Computed values

| formula | symmetry | case | theory | remark | result |
|---|---|---|---|---|---|
| bare Co(0001) | - | O atom (bonded to H, and to 3 Co of the surface) of intact adsorbed OH, coverage 1.19 per nm² | r2SCAN on r2SCAN+rVV10 geometries | - | Bader charge of O (ground state) -1.27 e; Bader charge of O (with the core hole, counting its charge) -0.87 e; adsorbate's gain of Bader electrons with the core hole (which overstates the charge transfer) 0.45 |
| alpha-quartz GeO2 | P3121 | Al on Ge's site next to a vacancy of O, charge +1, atom: O with 1 Al at 1.70 Å and 1 Ge at 1.71 Å, 1.7 Å from the defect | r²SCAN | - | Bader charge of O (ground state) -1.43 e; change in the Bader charge of O (from the perfect crystal) -0.17 e |
| bixbyite (Ia-3) In2O3 with a hydroxylated (111) face carrying bridging OH at an areal density of 3.4 nm⁻² | - | surface O atom (bonded to In, and to W of the adsorbate; 0.6 Å above the adsorbate-free surface's top heavy atom) beside the adsorbed product of the step O-H* + WF6 → O-WF5* + HF, areal coverage of 0.56 per square nanometer | r2SCAN on r2SCAN+rVV10 geometries | the product may have lower forms | Bader charge of O (ground state) -0.98 e |
| La2O3(0001) (hexagonal phase, clean surface) | - | surface O atom (bonded to 3 La, and to Si of the adsorbate; 0.7 Å above the adsorbate-free surface's top heavy atom; one of 2 alike) beside reacted Si2Cl6 (split into Cl4Si2 (on La and O) and 2 × Cl (on La)), areal coverage of 0.83 per square nanometer | r2SCAN on r2SCAN+rVV10 geometries | other products may be lower | Bader charge of O (ground state) -1.55 e; range of the initial-state O 1s shifts over the like atoms (highest less lowest) 0.12 eV |
| am-HfO2 with a surface OH concentration of 6.7 per nm² | - | surface O atom (bonded to 2 Hf, and to S of the adsorbate; accepting an H bond from O; 2.1 Å below the adsorbate-free surface's top heavy atom) beside adsorbed atomic S, areal coverage of 0.84 per square nanometer | r2SCAN on r2SCAN+rVV10 geometries | one small patch, and a learned potential made the glass; a bond of the surface opens | Bader charge of O (ground state) -1.12 e; Bader charge of O (with the core hole, counting its charge) -0.71 e |
| wurtzite ZnO | - | copper at the zinc position adjacent to gallium at the zinc position, in the q = 0 charge state | r²SCAN | - | Bader charge of O (one atom 1.2 Å from the defect's centre) -1.27 e; Bader charge of O (one atom 2.4 Å from the defect's centre) -1.25 e; Bader charge of O (mean over 2 atoms 2.5 Å from the defect's centre) -1.27 e; Bader charge of Zn (one atom 2.7 Å from the defect's centre) 1.28 e; Bader charge of O (one atom 2.7 Å from the defect's centre) -1.29 e; Bader charge of Zn (one atom 2.8 Å from the defect's centre) 1.28 e |
| rutile (TiO2) | - | fluorine at the oxygen position adjacent to magnesium at the titanium position, in the q = -1 charge state | r²SCAN | - | Bader charge of O (mean over 2 atoms 3.6 Å from the defect's centre) -1.17 e; Bader charge of Ti (one atom 3.7 Å from the defect's centre) 2.33 e; Bader charge of O (one atom 4.2 Å from the defect's centre) -1.15 e; Bader charge of O (one atom 4.7 Å from the defect's centre) -1.16 e |
| bare W(110) | - | O atom (bonded to H and S) of intact adsorbed MeSO3H, coverage 0.88 per nm² | r2SCAN on r2SCAN+rVV10 geometries | at best metastable, as a reacted form is lower | Bader charge of O (ground state) -1.31 e; Bader charge of O (with the core hole, counting its charge) -0.81 e; adsorbate's gain of Bader electrons with the core hole (which overstates the charge transfer) 0.62 |
| hafnium zirconium oxide (HfZrO4) | #7 | scandium at the hafnium position adjacent to a hydrogen interstitial, ferroelectric orthorhombic phase with alternating (001) planes of Hf and Zr, q = 0 | r²SCAN | - | Bader charge of O (one atom 4.7 Å from the defect's centre) -1.34 e; Bader charge of O (one atom 5.0 Å from the defect's centre) -1.33 e |
| HfSiO4 | I41/amd | F on O's site next to Ti on Hf's site, charge +1 | r²SCAN | - | Bader charge of O (mean over 2 atoms 3.4 Å from the defect's centre) -1.48 e; Bader charge of O (mean over 2 atoms 3.8 Å from the defect's centre) -1.48 e; Bader charge of Si (one atom 4.0 Å from the defect's centre) 3.19 e; Bader charge of O (one atom 4.9 Å from the defect's centre) -1.46 e |
| hydroxylated (010) surface of β-Ga2O3 with OH densities of 5.8 nm⁻² (terminal) and 5.8 nm⁻² (bridging) | - | surface O atom (bonded to 2 Ga, and to Ga of the adsorbate; 1.7 Å below the adsorbate-free surface's top heavy atom; one of 2 alike) beside the adsorbed product of the step O-H* + O-GaEt2* → (O)2GaEt* + C2H6 (earlier: GaEt3 binds at O-H and loses Et as C2H6), areal coverage of 0.73 per square nanometer | r2SCAN on r2SCAN+rVV10 geometries | the product may have lower forms | Bader charge of O (ground state) -1.28 e; Bader charge of O (with the core hole, counting its charge) -0.78 e |
| α-Al2O3 with a hydroxylated (0001) facet carrying terminal OH at 5.1 nm⁻² and bridged OH at 5.1 nm⁻² | - | surface O atom (bonded to 3 Al; 2.5 Å below the adsorbate-free surface's top heavy atom) beside intact adsorbed HfCl4, areal coverage of 0.73 per square nanometer | r2SCAN on r2SCAN+rVV10 geometries | a bond of the surface opens | Bader charge of O (ground state) -1.65 e; Bader charge of O (with the core hole, counting its charge) -0.93 e |